First-principles data

| Formula | Method | Remark | Result |
|---|---|---|---|
| single Nb atom on freestanding 1T-PtSe2 monolayer with one Se vacancy in the top Se layer | r²SCAN+rVV10 | not checked against measurements; from below, a trap on the path costs more to leave; assumes that the spin changes freely | ΔE‡ for downward passage through the sheet, relative to the landing site on the upper face 3.23 eV; crossing barrier from the lower face to the upper face, with the landed adatom as initial state 0.11 eV |
| one Mo atom on a perfect hexagonal SiO2 bilayer sheet without a substrate | HSE06+rVV10 on r²SCAN+rVV10 geometries | not checked against measurements | through-plane migration barrier across the sheet from the landing site 1.19 eV |
| lone Zn atom on a substrate-free pristine 1H-WSe2 single layer | HSE06+rVV10 on r²SCAN+rVV10 geometries | not checked against measurements | through-plane migration barrier across the sheet from the landing site 4.29 eV |
| one Ni atom on defect-free freestanding single-layer 1T-PtSe2 | RPBE on r²SCAN+rVV10 geometries | not checked against measurements; may not be converged | through-plane migration barrier across the sheet from the landing site 1.27 eV |
| one Ir atom adsorbed on 6% biaxially tensile-strained free-standing monolayer h-BN with a single B vacancy | RPBE on r²SCAN+rVV10 geometries | not checked against measurements; leaving the opening costs more | through-plane migration barrier across the sheet from the landing site 0.87 eV |
| Y adatom on free-standing 1L 1H-TaS2 with one V_Ta point defect | r²SCAN+rVV10 on rev-vdW-DF2 geometries | not checked against measurements; a trap on the path costs more to leave; leaving the opening costs more; noisy, as this method makes the sheet falsely magnetic | through-plane migration barrier across the sheet from the landing site 0.10 eV |
| one Li atom on freestanding single-layer h-BN with an isolated B monovacancy | RPBE on r²SCAN+rVV10 geometries | not checked against measurements; leaving the opening costs more | through-plane migration barrier across the sheet from the landing site 1.45 eV |
| one Ga atom on free-standing monolayer 1H-MoSe2 with two Se vacancies, one in each face and as close as they can be | rev-vdW-DF2 on r²SCAN+rVV10 geometries | not checked against measurements | through-plane migration barrier across the sheet from the landing site 2.40 eV |
| one Sn atom on free-standing monolayer h-BN with a six-atom hole (one ring) whose 6 rim atoms each carry one H | rev-vdW-DF2 on r²SCAN+rVV10 geometries | not checked against measurements; assumes that the spin changes freely | through-plane migration barrier across the sheet from the landing site 0.92 eV |
| one Rh atom on free-standing monolayer 1T-PtS2 with two S vacancies, one in each face and as close as they can be | rev-vdW-DF2 on r²SCAN+rVV10 geometries | not checked against measurements; the empty opening is metastable | through-plane migration barrier across the sheet from the landing site 1.70 eV |
| Ag adatom on free-standing 1L 1H-MoS2 with one V_Mo point defect | HSE06+rVV10 on r²SCAN+rVV10 geometries | not checked against measurements; leaving the opening costs more | through-plane migration barrier across the sheet from the landing site 0.02 eV |
| one Au atom on free-standing monolayer 1H-MoSe2 with two neighbouring empty Se columns | RPBE on r²SCAN+rVV10 geometries | not checked against measurements | through-plane migration barrier across the sheet from the landing site 1.66 eV |